Computed values

Task: estimate the HSE03 result for a neutral Zn vacancy in CaLa2Zn (space group P4/mmm) (32-atom cell).
Answer: density of states within about 0.4 eV of the Fermi energy 0.949 states/eV per atom

Task: estimate the r2SCAN+rVV10 result for La2Ir4CoAs3 (space group P-4m2).
Answer: density of states within about 0.4 eV of the Fermi energy 0.469 states/eV per atom, spin polarization around the Fermi energy -14.00 % and largest local spin magnetic moment μ_spin 2.127 Bohr magnetons

Q: What does hybrid DFT (HSE06) give for In2AlN2P (space group C2)?
A: The density of states within about 0.4 eV of the Fermi energy is 0.052 states/eV per atom.

Task: estimate the DFT (r2SCAN) result for a neutral As vacancy (VAs) in Ti6AlAs2 (space group P31m) (periodic cell with 27 atoms).
Answer: density of states within about 0.4 eV of the Fermi energy 0.772 states/eV per atom

Q: What does HSEsol give for a neutral interstitial C atom (C_i) in V5P3 (space group P63/mcm) (periodic cell with 32 atoms)?
A: The density of states within about 0.4 eV of the Fermi energy is 0.581 states/eV per atom.

Task: estimate the OFR2 result for a neutral Ta antisite on the Ir site (TaIr) in Zr2Ta3Ir (space group P63/mmc) (periodic cell with 36 atoms) (remark: doubtful: the average over energy may be far from the value at the Fermi level itself, and can even change the other way).
Answer: density of states within about 0.4 eV of the Fermi energy 0.786 states/eV per atom

Q: What does DFT-PBEsol give for YIr6Ge3Si (space group P-6m2)?
A: The density of states within about 0.4 eV of the Fermi energy is 0.362 states/eV per atom.

Task: estimate the optB88-vdW result for AlB2-type ScB2 (space group P6/mmm).
Answer: density of states within about 0.4 eV of the Fermi energy 0.290 states/eV per atom

Q: What does DFT (r2SCAN) give for AgAl7 (space group R-3m)?
A: The density of states within about 0.4 eV of the Fermi energy is 0.330 states/eV per atom.

Task: estimate the DFT-PBEsol result for a Sn atom occupying an Al lattice site (SnAl) in Ni4Cu3Al (space group Pmm2) (substituted fraction x = 1/4).
Answer: density of states within about 0.4 eV of the Fermi energy 0.840 states/eV per atom

Q: What does vdW-DF give for ZrNi2Al5 (space group C2/m)?
A: The density of states within about 0.4 eV of the Fermi energy is 0.303 states/eV per atom.

Q: What does hybrid DFT (HSE06) give for a Mg atom occupying a Zn lattice site (MgZn) (site 3 of 3) in Sc4AuZn3 (space group P4/mmm) (substituted fraction x = 1/12)?
A: The density of states within about 0.4 eV of the Fermi energy is 0.458 states/eV per atom.